DFT results

## Zr5NiSb3 in P63/mcm
r2SCAN meta-GGA results
energy released on F2 uptake: 9.69 eV per molecule
gravimetric F2 uptake in the first step: 19.4 %

## ZrMoGe in I4/mmm
r2SCAN meta-GGA results
energy released on F2 uptake: 9.29 eV per molecule
gravimetric F2 uptake in the first step: 29.3 %